| crystal | symmetry | system | method | remark | result |
|---|---|---|---|---|---|
| amorphous indium-zinc oxide (1:2 In:Zn) | - | In atom (bonded to 5 O; 2.92 Å from the defect) at interstitial H (charge +1; as a hydroxyl; nearest metals Zn at 2.5 Å, Zn at 2.5 Å, In at 2.7 Å, In at 2.9 Å and Zn at 3.1 Å) | HSE06 on r2SCAN geometries | such values missed their lab check, which had only other elements; a learned potential made the glass; includes a lasting rearrangement of the glass; the sign means little, as η is near 1 | ¹¹⁵In quadrupole coupling C_Q (eQV_zz/h) 91 MHz |
| SiMe4 adsorbed on amorphous InGaZnO4 with 6.9 OH per nm² | - | coverage 0.86 per nm², intact | r2SCAN+rVV10 | one small patch, and a learned potential made the glass; the surface is metastable, as it has a lower form | Bader charge on the adsorbate (net, positive for electron loss) 0.02 e; vacuum-level change caused by the adsorbate -0.21 eV |
| O interstitial in amorphous In-Ga-Zn-O (In:Ga:Zn = 4:2:3) | - | at a site where it rests at charge 0 as a peroxide ion, with O bonded to Zn at 1.91 Å, In at 2.18 Å, and O bonded to In at 2.22 Å, In at 2.28 Å, In at 2.31 Å, Fermi level at the conduction band minimum, against ½O2 | HISS | a learned potential made the glass; not checked against measurements, and a related check on crystals missed; one site in one model | E^f (q = 0) 0.95 eV; E^f (q = -2) -2.08 eV |
| gas-phase dissociative ionization e⁻ + SiMeF2 → SiF2 + CH3⁺ + 2 e⁻ | - | - | PBE0-D3(BJ)//ωB97X-D3(BJ) | not checked against measurements | Eth (thermochemical, 0 K) 11.94 eV |
| amorphous indium-gallium oxide (1:5 In:Ga) | - | O atom (bonded to 1 In and 2 Ga at 1.85 to 2.11 Å) (the lower in coupling of 2 such), defect-free, quenched sample 2 | r2SCAN with semicore states | such values missed their lab check; a learned potential made the glass | C_Q(¹⁷O) 5.00 MHz |
| an O vacancy with added H and F near the interface of amorphous SiO2 on amorphous InGaZnO4 (model 2) | - | 6.6 Å into the amorphous InGaZnO4 from interface 1 | HSE06 | one site in one model; a nearby site is lower; a lower state of another sort isn't counted; a lower structure may be missing; not checked against measurements | passivation energy E_pass with H₂ and F₂ molecules as atom reservoirs, negative for exothermic, at mid-gap EF of amorphous InGaZnO₄ -5.72 eV; passivation reaction energy (negative if exothermic) from HF (Fermi level at mid-gap of amorphous InGaZnO4) -2.82 eV |
| Ge on Sn's site in free-standing monolayer SnS (puckered) | - | - | r2SCAN+rVV10 | not checked against measurements | formation energy when neutral (from diamond-structure Ge and α-Sn) 0.49 eV |
| clean Ir(111) | - | C atom (bonded to 3 H and N; one of 6 alike) of intact adsorbed ZrCp(NMe2)3, coverage 0.98 per nm² | RPBE ΔSCF on r2SCAN+rVV10 geometries | not checked against measurements; at best metastable, as a reacted form is lower | C 1s core-level shift (CLS) referenced to C bonded to 3 H and N in a free ZrCp(NMe2)3 molecule, with the adsorbate-free substrate's work function added -0.21 eV |
| monoclinic HfO2 | P21/c | B on Hf's site, charge +1, spin 1, about C1 symmetry, nucleus: O with 3 Hf at 2.11 to 2.24 Å and 1 O at 2.19 Å, 3.84 Å from the atom with the most spin | r2SCAN on HSE06 geometries | a lower, rearranged state exists | ¹⁷O CQ -9.75 MHz; Voronoi spin population of the atom 0.619 electrons |
| perovskite BaTiO₃ with 5 Ba replaced by Ca in a supercell of 8 formula units | - | one quasi-random cell, stress-free, space group Pmm2, pseudocubic axes a ≤ b ≤ c | GGA-PBEsol | the same calculation in PBEsol on the r2SCAN+rVV10 structure missed its lab check | electronic contribution to the permittivity along a 6.03; ε∞ (E ∥ b) 6.04; ε∞ (E ∥ c) 5.35 |
| Au_W defect in a free-standing 2H-WS₂ monolayer | - | - | dielectric-dependent range-separated hybrid r2SCAN | such values missed their lab check | (2-/1-) thermodynamic transition level above the valence band edge 3.02 eV; (2-/1-) thermodynamic transition level below the conduction band edge -0.09 eV; vacuum-aligned ε(-1/-2) -3.41 eV |
| NiHCl on Al/Ni-terminated NiAl(110) | - | - | rev-vdW-DF2 | this method missed its lab check | formation energy relative to Ni(s) and HCl(g) -0.91 eV |
| clean C54 TiSi₂(001) surface | - | B atom (bonded to 3 F, and to Si of the surface) of intact adsorbed BF3, coverage 0.64 per nm² | PBEsol ΔSCF on r2SCAN+rVV10 geometries | not checked against measurements; the thin slab distorts; the surface is metastable, as it has a lower form | XPS chemical shift of B 1s vs. B bonded to 3 F in BF₃(g) (adsorbate-free surface work function added) -6.33 eV |
| ligand loss from Ta(N(CH₃)₂)3* to give Ta(N(CH₃)₂)2* and N(CH₃)₂* on aluminum-terminated Al₃Ta(110) | - | - | RPBE//rev-vdW-DF2 | this method puts whole depositions too far uphill | ΔE of reaction with adsorbates at infinite separation -0.28 eV |
| H₂O adsorbed on the clean W(110) surface | - | coverage 0.88 per nm², intact | RPBE | - | shortest interfacial O-W bond, adsorbate O to substrate W 2.37 Å |
| wurtzite GaN containing 25 at.% lutetium relative to total cations | - | stress-free, one quasi-random Ga36Lu12N48 cell, uniform polarization reversal through the layered hexagonal structure | r²SCAN | the same calculation in r2SCAN+rVV10 missed its lab check; real films switch at far lower fields | forward intrinsic coercive field (maximum-slope estimate from the switching path) 27.9 MV/cm; backward intrinsic coercive field (maximum-slope estimate from the switching path) 26.6 MV/cm |